First-principles data

The reaction GeH2(g) + H* → GeH3* (insertion in a surface bond) at a surface Si atom on H-passivated Si(111) (1.15 nm² surface cell) was studied in HSE06-D3(BJ)//r2SCAN+rVV10 (remark: not checked against measurements; a lower path may exist), where its activation energy E_a measured from the adsorbed state equals 0.13 eV, its ΔE‡ relative to separated reactants equals -0.84 eV and its E_a (reverse) equals 1.53 eV.
The etch step CH3F(g) → CH3 (on 1 O) + F (on 1 Mg) (CH3F breaking its C-F bond) on unpassivated MgO(100) surface (1.41 nm² supercell) was studied in HSE06-D3(BJ)//r2SCAN+rVV10 (remark: not checked against measurements), where its E_a (from the adsorbed state) equals 2.49 eV, its E(TS) − E(separated reactants) equals 2.09 eV, its E_a (reverse) equals 2.46 eV and its overall energy barrier (largest rise from any state to a later one) equals 2.49 eV.
The reaction MoOCl4 → MoOCl3* + Cl* at a full inhibitor layer of butylphosphonic acid (bound by BuPO3H2 → PC4H10O3* + ½ H2; 5.4 per nm²), less one molecule per cell, on bare W(110) (1.48 nm² cell) was studied in rev-vdW-DF2//r2SCAN+rVV10 (remark: not checked against measurements; the adsorbed precursor is ionized, so this holds only at about one per cell; the inhibitors move aside, over an unknown barrier; the reference layer relaxed to a lower form), where its activation barrier relative to the adsorbed state equals 1.15 eV.
Within RPBE//r2SCAN+rVV10, the reaction H2S(g) → SH* + H* (dissociative adsorption) at the two atoms of one dimer (bare As and bare As) on clean GaAs(001) β2(2×4) (topmost dimer, cell area 2.55 nm²) (remark: r2SCAN+rVV10 missed its lab check on barriers; the saddle may be that of another motion) is found to have an activation barrier from an intermediate of 1.41 eV, an apparent activation energy (TS relative to the separated reactants) of 0.99 eV and a reverse activation barrier with an intermediate as starting state of 0.90 eV.
Within optB88-vdW//r2SCAN+rVV10, the reaction BuNH2 → C4H10N* + H* (by C-H scission, on the surface's metal atoms; BuNH2 = butylamine) on TiN (100), bare (1.16 nm² surface unit cell) (remark: r2SCAN+rVV10 missed its lab check on barriers) is found to have an activation barrier relative to the adsorbed state of 1.79 eV and an apparent barrier (transition state vs. separated reactants) of 0.46 eV.
Within HSE06-D3(BJ)//r2SCAN+rVV10, the reaction Si2H6(g) → Si2H5* + H* (dissociative adsorption) at the two atoms of one dimer (bare Si and bare Si) on clean Si(001)-2×1, with one As atom in the nearest like top site that isn't bonded to the site (2.36 nm² cell) (remark: r2SCAN+rVV10 missed its lab check on barriers) is found to have an E_a from the adsorbed state of 0.20 eV, an apparent activation energy (TS relative to the separated reactants) of -0.58 eV, an energy barrier of the reverse step of 2.20 eV and an overall energy barrier (largest rise from any state to a later one) of 0.20 eV.
Within ωB97M-V//r2SCAN+rVV10, the reaction Mo(NtBu)2(NMe2)* + H2 → MoH(NtBu)2* + HNMe2 on amorphous Al₂O₃ surface with 7.2 OH groups per nm² after bis(tert-butylimido)bis(dimethylamido)molybdenum reacts with O-H* to form O-Mo(NtBu)2(NMe2)* and release dimethylamine (2.22 nm² surface unit cell) (remark: not checked against measurements; one patch of a glass that a learned potential made; the precursor's own reaction is doubtful; the slab has a lower form) is found to have an activation barrier relative to the adsorbed state of 1.52 eV, an apparent barrier (transition state vs. separated reactants) of 1.43 eV, a ΔE, separated reactants → adsorbed products of -0.01 eV, an overall reaction energy, separated reactants to separated products of 1.29 eV and a product desorption energy of 1.30 eV.
The reaction AsH2C(CH3)3(g) → AsHC(CH3)3* + H* (dissociative adsorption) at two bonded surface atoms (bare Ge and bare Ge) on H/Ge(110) surface, H-covered everywhere but the reaction site (surface cell area 1.36 nm²) was studied in RPBE//r2SCAN+rVV10 (remark: r2SCAN+rVV10 missed its lab check on barriers), where its E_a from the adsorbed state equals 0.67 eV, its apparent activation energy (TS relative to the separated reactants) equals 0.64 eV and its energy barrier of the reverse step equals 1.07 eV.
Within r2SCAN+rVV10, the reaction Si3H8(g) + H* → SiH3* + Si2H6(g) (exchange with a surface group; the molecule's Si atom gives one of its own H atoms to the leaving group, and takes the surface's) at a surface Si atom on hydrogen-terminated Si(001)-2×1 surface with one phosphorus atom just beneath the reaction site (surface cell area 2.36 nm²) (remark: not checked against measurements; its electronic state is in doubt; other bonds change too) is found to have an E_a from the adsorbed state of 1.70 eV, an apparent activation energy (TS relative to the separated reactants) of 1.27 eV, an energy barrier of the reverse surface reaction, from adsorbed products of 1.78 eV and an overall kinetic barrier for reaction and desorption (largest cumulative climb between any state and a later one) of 1.70 eV.
Within HSE06-D3(BJ)//r2SCAN+rVV10 with a ωB97M-V cluster correction, the reaction O-SiH(NMe2)2* + H → O-SiH(NMe2)* + HNMe2 (ligand's removal by a hydrogen atom; following O-H* + SiH(NMe2)3 → O-SiH(NMe2)2* + HNMe2; the grafted Si is bonded to one O of the surface) on α-cristobalite SiO₂(101) with single silanols (one OH per surface Si) at 4.9 per nm² (surface cell area 1.63 nm²) (remark: not checked against measurements; the saddle covers only part of the step) is found to have an E_a from the adsorbed state of 0.51 eV, an apparent activation energy (TS relative to the separated reactants) of 0.56 eV and an overall kinetic barrier for reaction and desorption (largest cumulative climb between any state and a later one) of 0.56 eV.
Within rev-vdW-DF2 on r2SCAN+rVV10 geometries, the reaction Si-O + H2O → Si-OH + H-O of one molecule with one Si-O bond in amorphous phase of Y₂Si₂O₇ (at the bond with the most stable TS found) (remark: barely checked against measurements; a learned potential made the glass; probably about 0.2 eV too low, to judge by coupled cluster on molecules; the search is unsure in glasses with a metal; the molecule may have easier ways to react; the attacked bond doesn't fully break; a higher saddle may lie on the way; includes the molecule's move from another atom, where it may react more easily) is found to have an energy barrier relative to the most stable pre-reaction complex at the bond of 0.97 eV.
Within ωB97M-V//r2SCAN+rVV10, the reaction Mo(CO)5* + H2 → Mo(CO)5(H2) (which leaves the surface) on amorphous Ta₂O₅ with 4.7 OH groups per square nanometer and the Mo(CO)₅ adsorbate left when Mo(CO)₆ reacts and CO leaves (1.27 nm² surface unit cell) (remark: not checked against measurements; one patch of a glass that a learned potential made; the slab has a lower form) is found to have an activation barrier relative to the adsorbed state of 0.72 eV, an apparent barrier (transition state vs. separated reactants) of 0.55 eV, a ΔE, separated reactants → adsorbed products of 0.07 eV, an overall reaction energy, separated reactants to separated products of 0.85 eV and a product desorption energy of 0.78 eV.
Within r2SCAN+rVV10, the reaction CH3* + H* → CH4(g) (recombinative desorption) at two bonded surface atoms (Ga-CH3 and P-H) on otherwise clean In₀.₅Ga₀.₅P(110) surface (surface cell area 1.36 nm²) (remark: this method missed its lab check on barriers; a higher saddle may lie on the way; one random arrangement of the alloy) is found to have a barrier height of 1.75 eV and an energy barrier of the reverse surface reaction, from adsorbed products of 1.84 eV.
The reaction BuPO3H2 → C4H10O3P* + H* (by C-H scission; BuPO3H2 = butylphosphonic acid) on bare Ru(0001) (1.01 nm² cell) was studied in optB88-vdW//r2SCAN+rVV10 (remark: r2SCAN+rVV10 missed its lab check on barriers; crowded by its periodic images), where its activation barrier relative to the adsorbed state equals 0.84 eV and its apparent barrier (transition state vs. separated reactants) equals -0.73 eV.
The reaction O-H* + SnMe(NMe2)3 → O-SnMe(NMe2)2* + HNMe2 (first ligand exchange) on hydroxylated beta-Ga₂O₃ (010) surface with 5.8 terminal and 5.8 bridging OH groups per square nanometre (surface cell area 1.37 nm²) was studied in r2SCAN+rVV10 (remark: this method missed its lab check on barriers; a barrierless path may exist), where its E_a from the adsorbed state equals 0.13 eV, its apparent activation energy (TS relative to the separated reactants) equals -1.11 eV, its energy barrier of the reverse surface reaction, from adsorbed products equals 0.88 eV and its overall kinetic barrier for reaction and desorption (largest cumulative climb between any state and a later one) equals 1.12 eV.
The etch step (*Ge)(*GeCl)(*Si)SiCl → the surface without it + SiCl2(g) (SiCl2 leaving, with its neighbour's Cl) on 2×1-reconstructed Si₀.₅Ge₀.₅(100) surface, one Cl per dimer atom (surface unit cell of 1.22 nm²) was studied in rev-vdW-DF2//r2SCAN+rVV10 (remark: r2SCAN+rVV10 missed its lab check on barriers; a lower path may exist; for the first to leave a perfect terrace; one random arrangement of the alloy; the products lie above the transition state; the saddle covers only part of the step), where its activation energy barrier equals 2.67 eV.
Within rev-vdW-DF2//r2SCAN+rVV10, the reaction RuCpEt(CO)2 → C9H9O2Ru* + H* (by C-H scission; RuCpEt(CO)2 = dicarbonyl(cyclopentadienyl)(ethyl)ruthenium) on Cu₂O(100) with a bridging OH density of 5.6 nm⁻², as a model of the native oxide on Cu (1.43 nm² surface unit cell) (remark: r2SCAN+rVV10 missed its lab check on barriers) is found to have an activation barrier relative to the adsorbed state of 1.42 eV and an apparent barrier (transition state vs. separated reactants) of 0.76 eV.
The reaction O-H* + HfCl4 → O-HfCl3* + HCl on 4H-SiC(0001) slab with every top-layer silicon atom terminated by one OH group (0.98 nm² surface unit cell) was studied in r2SCAN+rVV10 (remark: this method missed its lab check on barriers; an unconfirmed saddle; on the hexagonally stacked one of this polytype's two terraces), where its activation barrier relative to the adsorbed state equals 0.29 eV and its apparent barrier (transition state vs. separated reactants) equals -0.83 eV.
The etch step *Hf + *OH + HF(g) + NH3(g) → *Hf-F + H2O(g) + NH3(g) (HF turning OH into H2O, with NH3 as the proton's relay) on hydroxylated m-HfO₂(1̄11) (2.3 terminal OH/nm², 2.3 bridging OH/nm², 2.3 H₂O/nm²) (surface unit cell of 1.31 nm²) was studied in rev-vdW-DF2//r2SCAN+rVV10 (remark: not checked against measurements; a higher saddle may lie on the way; the saddle covers only a later part of the step), where its transition-state energy relative to the initial state of the path equals 0.10 eV and its energy of the transition state relative to the isolated reactants equals -1.87 eV.
Within r2SCAN+rVV10, the reaction Si-CH3 + H2 → Si-H + CH4 of one molecule with one Si-CH3 bond in porous organosilica glass (SiCOH) with Me/Si = 2/3 (simulation cell: Si₂₇C₁₈O₄₅H₅₄) (at the bond with the most stable TS found) (remark: barely checked against measurements; the glass is a bond-switching model; probably about 0.2 eV too low, to judge by coupled cluster on molecules) is found to have an energy barrier relative to the most stable pre-reaction complex at the bond of 2.96 eV.
The reaction MoO2Cl2 → MoO2Cl* + Cl* at a full inhibitor layer of pyridine (bound by pyridine → C5H4N* + ½ H2; 4.7 per nm²) on Cu (111), bare (1.48 nm² surface unit cell) was studied in rev-vdW-DF2//r2SCAN+rVV10 (remark: not checked against measurements; the adsorbed precursor is ionized, so this holds only at about one per cell; the inhibitors move aside, over an unknown barrier), where its activation barrier relative to the adsorbed state equals 1.81 eV.
Within RPBE//r2SCAN+rVV10, the reaction O-H* + O-WF5* → (O)2WF4* + HF (later ligand exchange; following O-H* + WF6 → O-WF5* + HF; the grafted W is bonded to one O and one OH of the surface) on amorphous InGaZnO₄ with an areal OH density of 6.9 groups/nm² (surface cell area 1.16 nm²) (remark: r2SCAN+rVV10 missed its lab check on barriers; one patch of a glass that a learned potential made) is found to have a barrier height of 0.70 eV and an energy barrier of the reverse surface reaction, from adsorbed products of 1.25 eV.
The reaction C3H9Si* + H2 → C3H10Si + H* at a full inhibitor layer of (dimethylamino)trimethylsilane (bound by SiMe3(NMe2) + H* → SiC3H9* + C2H7N; 3.0 per nm²) on hydroxylated monoclinic ZrO2(-111), with 4.5 bridging OH per nm² (1.33 nm² cell) was studied in ωB97M-V//r2SCAN+rVV10 (remark: r2SCAN+rVV10 missed its lab check on layers' densities and losses), where its activation barrier relative to the adsorbed state equals 2.18 eV, its apparent barrier (transition state vs. separated reactants) equals 2.14 eV, its ΔE, separated reactants → adsorbed products equals 0.92 eV, its overall reaction energy, separated reactants to separated products equals 1.68 eV and its product desorption energy equals 0.76 eV.
Within HSE06-D3(BJ)//r2SCAN+rVV10 with a CCSD(T) cluster correction, the etch step (*N)2(*NH)Si(OCH3) + HF(g) → (*N)2SiF(OCH3)···*NH2 (HF adding across the Si-N back bond (to *NH)) on (0001) surface of β-Si₃N₄ terminated by NH₂ (6.0 nm⁻²) and NH (6.0 nm⁻²) (1.50 nm² supercell) (remark: r2SCAN+rVV10 missed its lab check on barriers) is found to have an E_a (from the adsorbed state) of 1.58 eV, an E(TS) − E(separated reactants) of 0.89 eV and an E_a (reverse) of 0.37 eV.
Within rev-vdW-DF2//r2SCAN+rVV10, the reaction Co(C5H5)(CO)* → Co(C5H5)* + CO* (further dissociation; following CoCp(CO)2 → Co(C5H5)(CO)* + CO*; the grafted Co is bonded to three Mo of the surface) on bare Mo(110) facet (surface cell area 1.12 nm²) (remark: not checked against measurements; its electronic state is in doubt) is found to have a barrier height of 0.29 eV.
The reaction GaH(g) + H* → GaH2* (insertion in a surface bond) at a surface N atom on GaN(0001̄) surface with hydrogen adatoms (H coverage of 3/4 monolayer, surface supercell of 1.05 nm²) was studied in HSE06-D3(BJ)//r2SCAN+rVV10 (remark: not checked against measurements), where its E_a from the adsorbed state equals 1.43 eV, its apparent activation energy (TS relative to the separated reactants) equals -0.21 eV and its energy barrier of the reverse step equals 1.50 eV.
The reaction O-H* + Ru(dmbd)(CO)3 → O-Ru(CO)3(dmbd·H)* (Ru(dmbd)(CO)3 = tricarbonyl(2,3-dimethylbutadiene)ruthenium) on amorphous WO₃ with 4.1 OH/nm² (model of the native oxide on W) (1.46 nm² surface unit cell) was studied in optB88-vdW//r2SCAN+rVV10 (remark: r2SCAN+rVV10 missed its lab check on barriers; a lower path may exist; one patch of a glass that a learned potential made), where its activation barrier relative to the adsorbed state equals 0.85 eV and its apparent barrier (transition state vs. separated reactants) equals -0.15 eV.
Within HSE06-D3(BJ)//r2SCAN+rVV10, the reaction NH2* + aniline → NHPh* + NH3 (surface group's replacement) on AlN(101̄0) surface with one NH₂ bonded to each topmost Al atom and one H to each topmost N atom (0.93 nm² surface cell) (remark: not checked against measurements; a lower path may exist) is found to have an activation energy E_a measured from the adsorbed state of 1.57 eV, a ΔE‡ relative to separated reactants of 0.87 eV and a reverse energy barrier from the product state before desorption of 0.07 eV.
The reaction SiMe2(NMe2)2 → SiMe2(NMe2)* + NMe2* (SiMe2(NMe2)2 = bis(dimethylamino)dimethylsilane) on disordered RuO₂ layer on Ru(0001), with 3.8 OH per nm² (a model of ruthenium's native oxide) (1.57 nm² surface unit cell) was studied in optB88-vdW//r2SCAN+rVV10 (remark: r2SCAN+rVV10 missed its lab check on barriers; includes a change of the surface's moments; includes a rearrangement of the surface; its electronic state is in doubt; one patch of a glass that a learned potential made), where its activation barrier relative to the adsorbed state equals 1.18 eV.